{"compound": "amorphous InGaZnO4", "system": "Zn atom (bonded to 5 O; to 4 O without the defect; 2.81 Å from the defect) at an O vacancy holding two H (charge +2; as one H on metal and a hydroxyl; the missing O was bonded to 3 In and 1 Zn; nearest metals In at 2.0 Å, In at 2.3 Å, In at 2.4 Å, Zn at 2.4 Å and Zn at 3.0 Å)", "method": "r²SCAN", "remark": "not checked against measurements; a learned potential made the glass; without the cell's charged background, about 0.2 eV higher per unit of positive charge; with the core hole its sign may differ", "Zn 1s binding energy shift in the initial-state approximation, relative to the Zn mean in the pristine film [eV]": -0.22, "ΔEB(Zn 1s, initial state) with respect to the same site in the defect-free cell [eV]": 0.29}